Relaxed structures from a DFT study of the reaction N-H* + Nb(OEt)5 → N-Nb(OEt)4* + EtOH (first ligand exchange) on β-Si3N4(0001) with 6.0 NH2 and 6.0 NH per nm²

They can include metastable forms, forms that only their symmetry keeps from distorting, and reference structures, such as a clean host or a free molecule. Many lattices were held, and may come from another functional. Learned potentials proposed many of the starting structures, and made any amorphous part.

A slab (10 C, 70 H, 69 N, 1 Nb, 5 O and 45 Si atoms), relaxed in r2SCAN+rVV10 with the first 60 atoms held:
200
Lattice="13.1581 0 0 -6.5791 11.3953 0 0 0 27.5" pbc="T T F"
H 10.907 0.976 6
H 6.859 1.361 6
H 1.971 1.461 6
H 4.328 4.775 6
H 0.28 5.159 6
H 8.55 5.26 6
H -2.251 8.573 6
H 6.859 8.958 6
H 1.971 9.058 6
H 4.546 1.866 6.36
H -0.657 2.727 6.36
H 9.268 3.005 6.359
H -2.033 5.664 6.36
H 5.922 6.525 6.36
H 2.69 6.803 6.359
H 4.546 9.463 6.36
H -0.657 10.323 6.36
H -3.89 10.602 6.359
N 8.772 0 7.197
Si 10.487 0.212 7.197
Si 7.731 1.378 7.197
Si 1.52 2.207 7.197
N -0.203 2.392 7.197
N 4.609 2.426 7.197
N 8.752 2.779 7.197
N 2.193 3.798 7.197
Si 3.908 4.011 7.197
Si 1.152 5.177 7.197
Si 8.099 6.006 7.197
N -1.97 6.225 7.197
N 6.376 6.19 7.197
N 2.173 6.577 7.197
N -4.386 7.597 7.197
Si -2.672 7.809 7.197
Si 7.731 8.975 7.197
Si 1.52 9.804 7.197
N -0.203 9.989 7.197
N 4.609 10.023 7.197
N -4.406 10.375 7.197
N 4.386 0 8.649
N 10.985 1.02 8.649
N 1.97 1.372 8.649
N 6.782 1.406 8.649
Si 5.059 1.591 8.649
Si -1.152 2.42 8.649
Si 9.251 3.586 8.649
N -2.193 3.798 8.649
N 4.406 4.818 8.649
N 0.203 5.205 8.649
N 8.549 5.171 8.649
Si -1.52 5.39 8.649
Si 5.427 6.218 8.649
Si 2.672 7.384 8.649
N 4.386 7.597 8.649
N -2.173 8.617 8.649
N 1.97 8.969 8.649
N 6.782 9.003 8.649
Si 5.059 9.188 8.649
Si -1.152 10.017 8.649
Si -3.908 11.183 8.649
N 8.772 0 10.13
Si 10.493 0.2 10.102
Si 7.738 1.391 10.103
Si 1.506 2.208 10.102
N -0.218 2.391 10.093
N 4.619 2.413 10.095
N 8.76 2.793 10.094
N 2.193 3.799 10.133
Si 3.914 3.998 10.102
Si 1.159 5.189 10.102
Si 8.084 6.006 10.101
N -1.963 6.211 10.095
N 6.36 6.191 10.095
N 2.18 6.59 10.094
N -4.386 7.597 10.134
Si -2.665 7.797 10.101
Si 7.738 8.988 10.101
Si 1.505 9.806 10.101
N -0.22 9.989 10.094
N 4.617 10.01 10.094
N -4.398 10.39 10.095
N 4.389 0.002 11.648
N 10.993 1 11.555
N 1.954 1.377 11.556
N 6.799 1.423 11.559
Si 5.08 1.589 11.558
Si -1.163 2.406 11.555
Si 9.247 3.599 11.556
N -2.193 3.797 11.645
N 4.41 4.802 11.556
N 0.214 5.219 11.556
N 8.529 5.173 11.556
Si -1.505 5.383 11.554
Si 5.412 6.209 11.554
Si 2.664 7.402 11.556
N 4.383 7.598 11.646
N -2.168 8.599 11.556
N 1.948 8.973 11.553
N 6.794 9.019 11.555
Si 5.073 9.184 11.555
Si -1.162 10.006 11.555
Si -3.909 11.2 11.556
N -0.152 2.427 12.932
N 4.561 2.456 12.937
N 8.763 2.724 12.941
N -2.025 6.245 12.936
N 6.416 6.224 12.937
N 2.171 6.523 12.936
N -0.159 10.019 12.939
N 4.561 10.045 12.938
N -4.4 10.323 12.938
Si 10.479 0.225 13.022
Si 7.727 1.364 13.026
Si 1.54 2.211 13.017
Si 3.897 4.028 13.018
Si 1.144 5.161 13.018
Si 8.11 6.011 13.013
Si -2.688 7.819 13.013
Si 7.723 8.965 13.015
Si 1.538 9.807 13.017
N 2.194 3.801 13.185
N 8.767 7.598 13.18
N 2.196 11.394 13.178
H 4.151 1.822 13.624
H 9.534 2.658 13.608
H -0.494 3.105 13.615
H -2.446 5.612 13.617
H 2.923 6.489 13.625
H 6.079 6.908 13.615
H 4.133 9.412 13.615
H -3.643 10.275 13.621
H -0.488 10.725 13.601
N 10.939 1.13 14.414
N 6.729 1.3 14.425
N 2.098 1.377 14.427
N 4.342 4.929 14.429
N 0.14 5.093 14.425
N 8.661 5.173 14.425
N -2.234 8.714 14.423
N 6.723 8.902 14.427
N 2.099 8.97 14.414
H 11.929 1.322 14.501
H 8.346 4.214 14.514
H 5.328 5.124 14.548
H -0.533 5.838 14.549
H -1.244 8.902 14.514
H 1.783 0.424 14.551
H 6.063 2.048 14.564
H 1.768 8.031 14.584
H 6.071 9.667 14.558
H 10.559 0.787 15.29
H 7.179 1.016 15.289
H 2.007 1.91 15.283
H 3.931 4.574 15.283
H 0.638 4.896 15.284
H 8.518 5.689 15.284
H -2.619 8.344 15.284
H 7.236 8.708 15.278
H 2.141 9.525 15.259
H -0.375 10.213 15.817
H 4.502 8.438 15.901
H 8.957 2.746 16.025
H -1.741 3.075 16.245
H 4.947 0.773 16.679
H 10.534 4.524 16.727
C 4.278 8.698 16.94
C -0.317 10.477 16.878
C 9.441 2.696 17.009
C 10.735 3.483 16.995
O 3.859 10.059 16.964
H -2.443 10.66 17.114
O 0.858 11.256 17.054
O 9.662 1.336 17.303
H 3.447 8.066 17.28
C -1.545 11.261 17.282
H 6.297 9.183 17.513
H -0.223 9.55 17.459
H 8.738 3.113 17.745
H 5.852 7.48 17.754
C 5.492 8.511 17.823
Nb 2.544 11.017 17.943
H -1.938 3.456 17.975
H 5.079 0.144 18.339
O 1.87 9.423 18.777
H 5.25 8.726 18.868
H 11.965 1.04 19.066
H -0.384 8.077 19.433
H 9.864 2.209 19.731
O 9.497 0.176 19.757
C 1.537 8.874 20.025
C 11.689 1.13 20.121
H 2.017 7.888 20.109
H -0.446 9.719 20.101
C 0.036 8.742 20.193
C 10.19 1.303 20.26
H -0.941 1.992 20.541
H 12.021 0.231 20.647
H 1.958 9.522 20.807
H -0.201 8.332 21.178
H 9.912 1.416 21.315

A slab (8 C, 64 H, 69 N, 1 Nb, 4 O and 45 Si atoms), relaxed in r2SCAN+rVV10 with the first 60 atoms held:
191
Lattice="13.1581 0 0 -6.5791 11.3953 0 0 0 27.5" pbc="T T F"
H 10.907 0.976 6
H 6.859 1.361 6
H 1.971 1.461 6
H 4.328 4.775 6
H 0.28 5.159 6
H 8.55 5.26 6
H -2.251 8.573 6
H 6.859 8.958 6
H 1.971 9.058 6
H 4.546 1.866 6.36
H -0.657 2.727 6.36
H 9.269 3.005 6.359
H -2.033 5.664 6.36
H 5.922 6.525 6.36
H 2.689 6.803 6.359
H 4.546 9.463 6.36
H -0.657 10.323 6.36
H -3.89 10.602 6.359
N 8.772 0 7.197
Si 10.487 0.212 7.197
Si 7.731 1.379 7.197
Si 1.52 2.207 7.197
N -0.203 2.392 7.197
N 4.609 2.426 7.197
N 8.752 2.779 7.197
N 2.193 3.798 7.197
Si 3.908 4.011 7.197
Si 1.152 5.177 7.197
Si 8.099 6.006 7.197
N -1.97 6.225 7.197
N 6.376 6.191 7.197
N 2.173 6.577 7.197
N -4.386 7.597 7.197
Si -2.672 7.809 7.197
Si 7.731 8.975 7.197
Si 1.52 9.804 7.197
N -0.203 9.989 7.197
N 4.609 10.023 7.197
N -4.406 10.375 7.197
N 4.386 0 8.649
N 10.985 1.02 8.649
N 1.97 1.372 8.649
N 6.783 1.406 8.649
Si 5.059 1.591 8.649
Si -1.152 2.42 8.649
Si 9.251 3.586 8.649
N -2.193 3.799 8.649
N 4.406 4.818 8.649
N 0.203 5.205 8.649
N 8.549 5.171 8.649
Si -1.52 5.389 8.649
Si 5.427 6.218 8.649
Si 2.672 7.384 8.649
N 4.386 7.597 8.649
N -2.173 8.617 8.649
N 1.97 8.969 8.649
N 6.782 9.003 8.649
Si 5.059 9.188 8.649
Si -1.152 10.017 8.649
Si -3.908 11.183 8.649
Si 10.492 0.2 10.1
Si 7.739 1.391 10.102
Si 1.505 2.208 10.101
N -0.219 2.392 10.095
N 4.615 2.413 10.093
N 8.762 2.792 10.094
N 2.192 3.799 10.132
Si 3.913 3.998 10.1
Si 1.159 5.189 10.102
Si 8.086 6.007 10.101
N -1.961 6.212 10.094
N 6.361 6.189 10.094
N 2.183 6.59 10.096
N -4.386 7.597 10.13
Si -2.665 7.797 10.102
Si 7.738 8.988 10.101
Si 1.504 9.805 10.099
N -0.22 9.988 10.094
N 4.616 10.009 10.095
N -4.401 10.391 10.094
N 2.192 11.394 10.129
N 4.383 0.001 11.642
N 10.991 1.001 11.553
N 1.95 1.378 11.556
N 6.794 1.425 11.552
Si 5.076 1.586 11.553
Si -1.163 2.407 11.557
Si 9.249 3.602 11.556
N -2.19 3.799 11.646
N 4.41 4.8 11.554
N 0.218 5.228 11.56
N 8.533 5.176 11.555
Si -1.504 5.387 11.557
Si 5.419 6.203 11.555
Si 2.671 7.4 11.555
N 4.389 7.594 11.648
N -2.17 8.6 11.555
N 1.95 8.969 11.554
N 6.795 9.017 11.556
Si 5.075 9.182 11.555
Si -1.168 10.006 11.554
Si -3.914 11.201 11.555
N -0.158 2.42 12.938
N 4.561 2.448 12.933
N 8.755 2.729 12.936
N 6.425 6.218 12.937
N -2.015 6.253 12.938
N -0.164 10.02 12.932
N 4.555 10.048 12.933
N -4.405 10.326 12.938
Si 10.472 0.229 13.016
Si 7.715 1.374 13.022
Si 1.536 2.212 13.019
Si 3.899 4.016 13.014
Si 1.145 5.165 13.023
Si 8.12 6.008 13.019
N 2.195 6.526 12.954
Si -2.679 7.825 13.021
Si 7.726 8.963 13.017
Si 1.526 9.825 13.002
N 8.766 0.008 13.163
N 2.193 3.802 13.181
N -4.386 7.599 13.181
H 4.163 1.815 13.628
H 9.511 2.677 13.622
H -0.509 3.081 13.632
H -2.427 5.62 13.625
H 2.995 6.397 13.58
H 6.087 6.904 13.614
H -3.642 10.274 13.615
H -0.509 10.669 13.641
H 4.206 9.422 13.656
H 1.916 7.959 14.309
N 10.911 1.11 14.43
N 6.728 1.306 14.43
N 2.097 1.38 14.428
N 4.338 4.927 14.413
N 0.146 5.109 14.433
N 8.678 5.174 14.427
N -2.253 8.723 14.43
N 6.728 8.898 14.429
N 1.997 8.977 14.441
H 5.315 5.147 14.548
H 1.78 0.427 14.553
H 11.897 1.278 14.583
H 6.083 2.067 14.587
H 8.365 4.221 14.559
H -0.514 5.867 14.554
H -1.284 8.934 14.633
H 6.077 9.654 14.593
H 10.455 0.742 15.257
H 7.244 1.051 15.267
H 2.008 1.914 15.283
H 3.897 4.634 15.274
H 0.66 4.935 15.288
H 8.617 5.708 15.284
H -2.746 8.44 15.267
H 7.228 8.659 15.276
H 5.134 7.45 15.944
H -1.81 10.97 16.091
H 9.674 2.612 16.306
Nb 1.837 9.617 16.288
O -0.06 9.965 16.323
O 8.702 0.126 16.538
H 3.695 6.727 16.68
C 4.645 7.222 16.894
O 3.649 9.419 16.935
C -1.19 10.561 16.902
H -0.5 7.676 17.081
H 8.152 2.661 17.216
C 9.204 2.364 17.261
H 6.283 1.073 17.39
O 1.514 8.053 17.373
H -1.787 9.784 17.406
H 5.279 6.531 17.461
H 10.386 0.576 17.621
C 9.33 0.881 17.554
H 0.475 6.347 17.738
C 4.397 8.493 17.683
C 0.311 7.434 17.782
C 5.75 0.261 17.888
H 9.691 2.944 18.05
H 5.349 8.968 17.961
H 4.843 0.67 18.345
H 8.867 0.651 18.526
H 3.858 8.261 18.613
H -0.19 11.27 18.688
C -0.055 7.849 19.192
H -0.242 8.925 19.238
H -0.958 7.331 19.528
H 0.759 7.612 19.882

A slab (8 C, 64 H, 69 N, 1 Nb, 4 O and 45 Si atoms), relaxed in r2SCAN+rVV10 with the first 60 atoms held:
191
Lattice="13.1581 0 0 -6.5791 11.3953 0 0 0 27.5" pbc="T T F"
H 10.907 0.976 6
H 6.859 1.361 6
H 1.971 1.461 6
H 4.328 4.775 6
H 0.28 5.159 6
H 8.55 5.26 6
H -2.251 8.573 6
H 6.859 8.958 6
H 1.971 9.058 6
H 4.546 1.866 6.36
H -0.657 2.727 6.36
H 9.269 3.005 6.359
H -2.033 5.664 6.36
H 5.922 6.525 6.36
H 2.689 6.803 6.359
H 4.546 9.463 6.36
H -0.657 10.323 6.36
H -3.89 10.602 6.359
N 8.772 0 7.197
Si 10.487 0.212 7.197
Si 7.731 1.379 7.197
Si 1.52 2.207 7.197
N -0.203 2.392 7.197
N 4.609 2.426 7.197
N 8.752 2.779 7.197
N 2.193 3.798 7.197
Si 3.908 4.011 7.197
Si 1.152 5.177 7.197
Si 8.099 6.006 7.197
N -1.97 6.225 7.197
N 6.376 6.191 7.197
N 2.173 6.577 7.197
N -4.386 7.597 7.197
Si -2.672 7.809 7.197
Si 7.731 8.975 7.197
Si 1.52 9.804 7.197
N -0.203 9.989 7.197
N 4.609 10.023 7.197
N -4.406 10.375 7.197
N 4.386 0 8.649
N 10.985 1.02 8.649
N 1.97 1.372 8.649
N 6.783 1.406 8.649
Si 5.059 1.591 8.649
Si -1.152 2.42 8.649
Si 9.251 3.586 8.649
N -2.193 3.799 8.649
N 4.406 4.818 8.649
N 0.203 5.205 8.649
N 8.549 5.171 8.649
Si -1.52 5.389 8.649
Si 5.427 6.218 8.649
Si 2.672 7.384 8.649
N 4.386 7.597 8.649
N -2.173 8.617 8.649
N 1.97 8.969 8.649
N 6.782 9.003 8.649
Si 5.059 9.188 8.649
Si -1.152 10.017 8.649
Si -3.908 11.183 8.649
Si 10.492 0.2 10.101
Si 7.739 1.391 10.102
Si 1.505 2.208 10.101
N -0.219 2.392 10.095
N 4.616 2.413 10.094
N 8.761 2.792 10.094
N 2.192 3.799 10.131
Si 3.914 3.998 10.1
Si 1.159 5.189 10.101
Si 8.087 6.007 10.101
N -1.961 6.212 10.094
N 6.361 6.19 10.094
N 2.185 6.588 10.094
N -4.386 7.598 10.13
Si -2.665 7.798 10.102
Si 7.738 8.988 10.102
Si 1.504 9.805 10.097
N -0.22 9.988 10.094
N 4.617 10.009 10.096
N -4.4 10.391 10.094
N 2.192 11.394 10.129
N 1.95 8.966 11.55
N 4.384 0.001 11.643
N 10.988 1.001 11.555
N 1.952 1.378 11.555
N 6.795 1.423 11.553
Si 5.078 1.585 11.554
Si -1.164 2.406 11.557
Si 9.248 3.602 11.555
N -2.19 3.8 11.647
N 4.411 4.8 11.555
N 0.218 5.227 11.556
N 8.534 5.176 11.554
Si -1.505 5.388 11.556
Si 5.42 6.204 11.556
Si 2.673 7.398 11.552
N -2.17 8.601 11.556
N 6.795 9.018 11.557
Si 5.076 9.185 11.557
Si -1.167 10.007 11.555
Si -3.913 11.201 11.555
N 4.39 7.596 11.65
N -0.159 2.413 12.939
N 4.566 2.448 12.936
N 8.754 2.729 12.935
N 6.425 6.219 12.938
N -2.018 6.254 12.937
N -0.162 10.018 12.933
N 4.562 10.053 12.938
N -4.405 10.329 12.939
Si 10.472 0.232 13.021
Si 7.717 1.372 13.023
Si 1.535 2.208 13.019
Si 3.9 4.015 13.013
Si 1.144 5.158 13.017
Si 8.121 6.011 13.017
N 2.198 6.518 12.95
Si -2.677 7.83 13.023
Si 7.727 8.966 13.018
Si 1.528 9.821 12.997
N 8.766 0.003 13.165
N 2.194 3.799 13.179
N -4.385 7.601 13.179
H 4.165 1.815 13.63
H 9.509 2.679 13.621
H -0.509 3.076 13.632
H -2.442 5.621 13.617
H 3.004 6.376 13.569
H 6.09 6.907 13.615
H -3.644 10.279 13.618
H -0.506 10.665 13.644
H 4.215 9.426 13.66
H 1.951 7.925 14.236
N 10.887 1.125 14.435
N 6.741 1.301 14.436
N 2.099 1.383 14.431
N 4.334 4.93 14.413
N 0.133 5.098 14.413
N 8.685 5.178 14.423
N -2.257 8.725 14.437
N 2.009 8.942 14.412
N 6.734 8.896 14.434
H 5.312 5.151 14.546
H -0.544 5.841 14.526
H 1.777 0.433 14.566
H 11.864 1.297 14.624
H 6.089 2.055 14.603
H 8.376 4.224 14.555
H 6.078 9.649 14.602
H -1.291 8.941 14.651
H 10.384 0.811 15.257
H 7.253 1.037 15.272
H 2.01 1.927 15.28
H 3.902 4.622 15.274
H 0.614 4.897 15.279
H 8.621 5.713 15.279
H -2.749 8.43 15.27
H 7.244 8.667 15.278
H 5.313 7.372 16.067
H -1.75 10.951 16.185
Nb 1.88 9.518 16.273
O -0.024 9.88 16.297
O 8.688 0.024 16.614
H -0.139 7.164 16.606
H 3.851 6.657 16.761
O 3.711 9.342 16.884
C -0.952 10.735 16.909
C 4.778 7.181 17.001
H 6.127 0.294 17.143
H 1.591 5.375 17.092
H 9.395 1.742 17.447
O 1.599 7.978 17.395
C 0.456 7.152 17.53
H 10.473 0.33 17.582
C 9.426 0.661 17.639
H 5.391 6.536 17.64
C 4.461 8.485 17.709
H 0.049 5.067 17.924
C 0.907 5.744 17.862
H 5.387 9.004 17.996
H -2.058 9.197 17.951
C -1.53 10.128 18.174
H -0.182 7.548 18.331
H 3.894 8.283 18.63
H -2.235 10.82 18.644
H 1.44 5.725 18.815
H -0.735 9.906 18.893
C 8.858 0.346 19.009
H 7.812 0.656 19.076
H 2.336 10.664 19.205
H 9.423 0.86 19.792

A slab (8 C, 64 H, 69 N, 1 Nb, 4 O and 45 Si atoms), relaxed in r2SCAN+rVV10 with the first 60 atoms held:
191
Lattice="13.1581 0 0 -6.5791 11.3953 0 0 0 27.5" pbc="T T F"
H 10.907 0.976 6
H 6.859 1.361 6
H 1.971 1.461 6
H 4.328 4.775 6
H 0.28 5.159 6
H 8.55 5.26 6
H -2.251 8.573 6
H 6.859 8.958 6
H 1.971 9.058 6
H 4.546 1.866 6.36
H -0.657 2.727 6.36
H 9.269 3.005 6.359
H -2.033 5.664 6.36
H 5.922 6.525 6.36
H 2.689 6.803 6.359
H 4.546 9.463 6.36
H -0.657 10.323 6.36
H -3.89 10.602 6.359
N 8.772 0 7.197
Si 10.487 0.212 7.197
Si 7.731 1.379 7.197
Si 1.52 2.207 7.197
N -0.203 2.392 7.197
N 4.609 2.426 7.197
N 8.752 2.779 7.197
N 2.193 3.798 7.197
Si 3.908 4.011 7.197
Si 1.152 5.177 7.197
Si 8.099 6.006 7.197
N -1.97 6.225 7.197
N 6.376 6.191 7.197
N 2.173 6.577 7.197
N -4.386 7.597 7.197
Si -2.672 7.809 7.197
Si 7.731 8.975 7.197
Si 1.52 9.804 7.197
N -0.203 9.989 7.197
N 4.609 10.023 7.197
N -4.406 10.375 7.197
N 4.386 0 8.649
N 10.985 1.02 8.649
N 1.97 1.372 8.649
N 6.783 1.406 8.649
Si 5.059 1.591 8.649
Si -1.152 2.42 8.649
Si 9.251 3.586 8.649
N -2.193 3.799 8.649
N 4.406 4.818 8.649
N 0.203 5.205 8.649
N 8.549 5.171 8.649
Si -1.52 5.389 8.649
Si 5.427 6.218 8.649
Si 2.672 7.384 8.649
N 4.386 7.597 8.649
N -2.173 8.617 8.649
N 1.97 8.969 8.649
N 6.782 9.003 8.649
Si 5.059 9.188 8.649
Si -1.152 10.017 8.649
Si -3.908 11.183 8.649
N 8.771 -0.001 10.129
Si 10.493 0.2 10.101
Si 7.738 1.391 10.103
Si 1.506 2.208 10.102
N -0.219 2.392 10.095
N 4.617 2.413 10.095
N 8.761 2.792 10.094
N 2.192 3.799 10.131
Si 3.914 3.998 10.101
Si 1.159 5.189 10.102
Si 8.087 6.006 10.101
N -1.961 6.212 10.094
N 6.361 6.188 10.093
N 2.183 6.589 10.094
N -4.386 7.597 10.129
Si -2.665 7.797 10.102
Si 7.739 8.988 10.101
Si 1.504 9.806 10.097
N -0.22 9.989 10.094
N 4.617 10.009 10.095
N -4.4 10.391 10.095
N 1.951 8.969 11.549
N 4.383 0.003 11.645
N 10.992 1.001 11.553
N 1.951 1.379 11.557
N 6.795 1.424 11.555
Si 5.077 1.588 11.557
Si -1.162 2.407 11.557
Si 9.249 3.602 11.556
N -2.19 3.799 11.646
N 4.411 4.801 11.556
N 0.218 5.226 11.559
N 8.534 5.175 11.555
Si -1.504 5.386 11.556
Si 5.42 6.203 11.555
Si 2.672 7.399 11.552
N 4.39 7.594 11.647
N -2.17 8.601 11.555
N 6.795 9.016 11.554
Si 5.076 9.182 11.554
Si -1.168 10.008 11.554
Si -3.914 11.201 11.556
N -0.157 2.421 12.938
N 4.566 2.453 12.94
N 8.756 2.728 12.938
N 6.425 6.217 12.937
N -2.015 6.252 12.937
N 2.194 6.524 12.949
N -0.162 10.021 12.93
N 4.558 10.047 12.933
N -4.407 10.326 12.939
Si 10.477 0.229 13.017
Si 7.719 1.371 13.024
Si 1.537 2.212 13.02
Si 3.9 4.021 13.018
Si 1.144 5.164 13.022
Si 8.121 6.007 13.019
Si -2.678 7.825 13.021
Si 7.725 8.961 13.016
Si 1.529 9.825 12.994
N 8.77 0.005 13.164
N 2.195 3.803 13.182
N -4.385 7.598 13.18
H 4.164 1.82 13.632
H 9.511 2.678 13.624
H -0.508 3.08 13.634
H -2.429 5.62 13.624
H 2.992 6.401 13.58
H 6.088 6.903 13.614
H -3.645 10.274 13.616
H -0.505 10.67 13.639
H 4.21 9.421 13.656
H 1.886 7.943 14.277
N 10.912 1.109 14.432
N 6.739 1.295 14.438
N 2.1 1.379 14.429
N 4.338 4.94 14.417
N 0.147 5.111 14.432
N 8.68 5.175 14.427
N -2.249 8.722 14.43
N 6.724 8.885 14.424
N 1.994 8.958 14.42
H 1.784 0.426 14.55
H 5.319 5.145 14.548
H -0.517 5.866 14.549
H 11.897 1.278 14.586
H 6.091 2.053 14.604
H 8.369 4.222 14.562
H -1.278 8.926 14.63
H 6.077 9.641 14.603
H 10.458 0.734 15.259
H 7.259 1.039 15.272
H 2.004 1.91 15.285
H 3.9 4.639 15.277
H 0.663 4.946 15.288
H 8.623 5.71 15.284
H -2.741 8.44 15.268
H 7.214 8.618 15.268
H 4.839 7.783 16.148
H -1.75 10.94 16.099
Nb 1.879 9.562 16.276
H 9.748 2.551 16.425
O -0.019 9.912 16.383
O 8.764 0.059 16.578
O 3.736 9.376 16.821
C -1.154 10.529 16.926
H -0.398 7.533 17.075
C 4.555 8.266 17.096
H 8.233 2.576 17.346
O 1.616 7.952 17.294
H 6.342 9.46 17.292
H 6.352 1.024 17.418
C 9.283 2.27 17.373
H -1.773 9.766 17.425
C 9.402 0.777 17.616
H 10.456 0.465 17.663
H 0.619 6.241 17.747
H 3.981 7.531 17.68
C 0.437 7.325 17.759
C 5.781 0.235 17.91
C 5.791 8.703 17.857
H 6.454 7.851 18.04
H 9.778 2.82 18.179
H 4.87 0.673 18.329
H 8.944 0.516 18.581
H -0.195 11.238 18.735
H 5.515 9.137 18.822
C 0.102 7.782 19.164
H -0.103 8.856 19.176
H -0.781 7.26 19.542
H 0.939 7.585 19.84

A slab (8 C, 64 H, 69 N, 1 Nb, 4 O and 45 Si atoms), relaxed in r2SCAN+rVV10 with the first 60 atoms held:
191
Lattice="13.1581 0 0 -6.5791 11.3953 0 0 0 27.5" pbc="T T F"
H 10.907 0.976 6
H 6.859 1.361 6
H 1.971 1.461 6
H 4.328 4.775 6
H 0.28 5.159 6
H 8.55 5.26 6
H -2.251 8.573 6
H 6.859 8.958 6
H 1.971 9.058 6
H 4.546 1.866 6.36
H -0.657 2.727 6.36
H 9.268 3.005 6.359
H -2.033 5.664 6.36
H 5.922 6.525 6.36
H 2.69 6.803 6.359
H 4.546 9.463 6.36
H -0.657 10.323 6.36
H -3.89 10.602 6.359
N 8.772 0 7.197
Si 10.487 0.212 7.197
Si 7.731 1.378 7.197
Si 1.52 2.207 7.197
N -0.203 2.392 7.197
N 4.609 2.426 7.197
N 8.752 2.779 7.197
N 2.193 3.798 7.197
Si 3.908 4.011 7.197
Si 1.152 5.177 7.197
Si 8.099 6.006 7.197
N -1.97 6.225 7.197
N 6.376 6.19 7.197
N 2.173 6.577 7.197
N -4.386 7.597 7.197
Si -2.672 7.809 7.197
Si 7.731 8.975 7.197
Si 1.52 9.804 7.197
N -0.203 9.989 7.197
N 4.609 10.023 7.197
N -4.406 10.375 7.197
N 4.386 0 8.649
N 10.985 1.02 8.649
N 1.97 1.372 8.649
N 6.782 1.406 8.649
Si 5.059 1.591 8.649
Si -1.152 2.42 8.649
Si 9.251 3.586 8.649
N -2.193 3.798 8.649
N 4.406 4.818 8.649
N 0.203 5.205 8.649
N 8.549 5.171 8.649
Si -1.52 5.39 8.649
Si 5.427 6.218 8.649
Si 2.672 7.384 8.649
N 4.386 7.597 8.649
N -2.173 8.617 8.649
N 1.97 8.969 8.649
N 6.782 9.003 8.649
Si 5.059 9.188 8.649
Si -1.152 10.017 8.649
Si -3.908 11.183 8.649
N 8.774 0 10.131
Si 10.495 0.199 10.1
Si 7.738 1.389 10.103
Si 1.506 2.208 10.101
N -0.219 2.394 10.094
N 4.619 2.412 10.096
N 8.761 2.792 10.097
N 2.193 3.798 10.131
Si 3.915 3.997 10.102
Si 1.16 5.189 10.1
Si 8.084 6.006 10.102
N -1.963 6.212 10.094
N 6.36 6.188 10.094
N 2.18 6.59 10.093
N -4.387 7.596 10.131
Si -2.666 7.799 10.102
Si 7.738 8.987 10.103
Si 1.504 9.805 10.102
N -0.22 9.992 10.093
N 4.619 10.01 10.094
N -4.399 10.39 10.094
N 4.385 0.003 11.645
N 11.001 0.997 11.557
N 1.944 1.374 11.556
N 6.799 1.42 11.56
Si 5.079 1.588 11.559
Si -1.165 2.413 11.551
Si 9.244 3.602 11.559
N 4.412 4.797 11.557
N 0.215 5.215 11.553
N 8.528 5.174 11.558
Si -1.504 5.39 11.556
Si 5.412 6.204 11.554
Si 2.663 7.405 11.553
N 4.383 7.593 11.639
N -2.169 8.602 11.555
N 1.946 8.973 11.553
N 6.795 9.017 11.556
Si 5.075 9.176 11.551
Si -1.164 10.008 11.556
Si -3.911 11.198 11.556
N -2.194 3.801 11.651
N -0.162 2.446 12.946
N 4.562 2.452 12.94
N 8.761 2.714 12.939
N 6.417 6.225 12.936
N -2.018 6.254 12.938
N 2.174 6.523 12.93
N -0.161 10.019 12.935
N 4.553 10.027 12.932
N -4.404 10.323 12.937
Si 10.472 0.201 13.006
Si 7.723 1.353 13.029
Si 1.542 2.211 13.017
Si 3.899 4.025 13.021
Si 1.151 5.166 13.011
Si 8.11 6.014 13.016
Si -2.683 7.829 13.02
Si 7.721 8.964 13.022
Si 1.53 9.794 13.029
N 2.193 3.799 13.179
N -4.388 7.6 13.182
N 2.198 11.385 13.183
H 4.156 1.817 13.629
H -0.445 3.211 13.567
H -2.44 5.622 13.619
H 2.917 6.503 13.628
H 6.079 6.907 13.616
H 4.135 9.393 13.615
H -3.647 10.28 13.621
H -0.496 10.689 13.629
H 9.487 2.72 13.652
H 11.973 1.468 14.175
N 11.058 1.039 14.41
N 6.736 1.28 14.438
N 2.086 1.369 14.421
N 4.339 4.928 14.429
N 0.143 5.083 14.412
N 8.661 5.178 14.425
N -2.243 8.728 14.427
N 6.723 8.902 14.431
N 2.066 8.959 14.421
H 1.755 0.42 14.535
H 6.072 2.03 14.576
H 8.332 4.232 14.567
H 5.322 5.133 14.553
H -0.518 5.831 14.569
H 1.739 8.025 14.613
H -1.265 8.939 14.571
H 6.067 9.66 14.574
H 2.281 9.502 15.249
H 7.289 1.104 15.272
H 1.991 1.893 15.281
H 3.92 4.596 15.288
H 0.617 4.815 15.264
H 8.601 5.719 15.279
H -2.691 8.427 15.283
H 7.224 8.702 15.288
H -2.13 3.833 15.438
H 4.354 8.335 16.055
Nb 10.785 0.728 16.313
C 10.795 3.696 16.505
O 3.77 10.243 16.463
H 9.698 3.646 16.582
O 8.97 1.248 16.676
H -4.743 10.973 16.695
H -2.231 5.809 16.904
C 4.292 9.018 16.914
O 11.371 2.485 16.958
O 12.448 0.182 17.125
H 0.615 1.756 17.118
C -1.835 4.869 17.303
H -0.744 4.908 17.251
H 5.314 9.192 17.282
H 7.425 2.38 17.38
H 2.396 8.279 17.638
C 0.397 0.844 17.691
C -4.99 11.302 17.708
C 8.2 1.701 17.766
H 0.344 11.36 17.805
C 3.419 8.42 18
H 2.466 0.409 18.127
H 3.81 7.448 18.314
H -5.205 10.418 18.314
H 8.836 2.283 18.449
H -2.121 4.788 18.355
C 7.561 0.531 18.49
H 0.147 1.167 18.711
H 3.385 9.075 18.875
H 1.748 11.25 18.877
H 6.951 0.883 19.327
